Computed values

We ran ωB97M-V//ωB97X-D3(BJ) on gaseous Cr(CO)4(OH2) (name: aquatetracarbonylchromium) and found that its Cr(3d) character of the attached electron's orbital at the anion's equilibrium geometry is 39 %, its C(2p) character of the attached electron's orbital at the anion's equilibrium geometry is 34 %, its O(2p) character of the attached electron's orbital at the anion's equilibrium geometry is 15 %, its share of the attached electron's orbital in the relaxed anion not accounted for by the isolated atoms' occupied shells is 6 % and its root-mean-square orbital radius r$_{rms}$ of the excess electron (relaxed anion) is 1.9 Å.